Q: What does PET-OMat-S (machine-learned potential) give for Al_B in hexagonal manganese diboride (No. 191) (substituted fraction x = 1/16)?
A: The substitution energy is 3.25 eV.

Q: What does MACE-MPA-0+D3(BJ) (machine-learned potential) give for Cd_Hg (site 2 of 3) in monoclinic Hg3Zn2Se5 (No. 8) (substituted fraction x = 1/9)?
A: The substitution energy is -0.78 eV.

Q: What does PBEsol give for Os_Fe (next to 3 Co, 7 Fe and 4 Ga) in rhombohedral Fe4CoGa2 (No. 166) (substituted fraction x = 1/16)?
A: The substitution energy is 0.46 eV.

Q: What does N12 give for Zn_Ga (next to 1 As and 3 P) in monoclinic In4Ga2P3As3 (No. 6) (substituted fraction x = 1/4)?
A: The substitution energy is 0.72 eV.

Task: estimate the r²SCAN result for Si_Ge (3-fold site) in monoclinic La2Pt2Ge3 (No. 11) (substituted fraction x = 1/12).
Answer: substitution energy 0.03 eV

Task: estimate the r2SCAN+SOC result for In substituting for Mg (site 2 of 2) in Mg3Zn4O7 (Imm2) (1 in 6) (remark: doubtful: it includes the strain energy of another functional's geometry).
Answer: substitution energy 3.57 eV

Q: What does r2SCAN+D3(BJ)-ATM give for O_F (next to 2 Cd) in tetragonal Rb2MgCdF6 (No. 123) (substituted fraction x = 1/18)?
A: The substitution energy is 3.88 eV.

Q: What does PBEsol give for Si substituting for Ge in alpha-ThSi2-type LaGe2 (I41/amd) (1 in 20)?
A: The substitution energy is 0.09 eV.

Q: What does PET-OMat-S (machine-learned potential) give for S substituting for Se (site 8 of 8) in Pb5Zn5Se8Te2 (P1) (1 in 16)?
A: The substitution energy is 0.02 eV.

Q: What does SCAN give for As_Sb in orthorhombic Ti2FePtSb2 (No. 43) (substituted fraction x = 1/8) (remark: doubtful: it includes the strain energy of another functional's geometry)?
A: The substitution energy is -0.08 eV.

Q: What does rev-vdW-DF2 give for As_Te (site 1 of 2) in hexagonal titanium ditelluride (No. 186) (substituted fraction x = 1/16) (remark: doubtful: it includes the strain energy of another functional's geometry)?
A: The substitution energy is 0.69 eV.

Q: What does r2SCAN+SOC give for Bi_W (site 1 of 2) in trigonal TaW2MoP4 (No. 156) (substituted fraction x = 1/8) (remark: doubtful: it includes the strain energy of another functional's geometry)?
A: The substitution energy is 5.61 eV.

Task: estimate the OFR2 result for Ga substituting for B in Nb5BSi3 (P63/mcm) (1 in 4) (remark: doubtful: it includes the strain energy of another functional's geometry).
Answer: substitution energy 2.00 eV

Q: What does PBEsol give for Sc substituting for Ti in TiCu2Al4 (R3m) (1 in 4)?
A: The substitution energy is 0.45 eV.

Task: estimate the r²SCAN result for Hf_Ti (14-fold site) in tetragonal Ti5Si4 (No. 92) (substituted fraction x = 1/20).
Answer: substitution energy 0.47 eV

Q: What does PBEsol give for Hf_Ti (3-fold site) in Ti3ZnC2 MAX phase (substituted fraction x = 1/24)?
A: The substitution energy is 0.16 eV.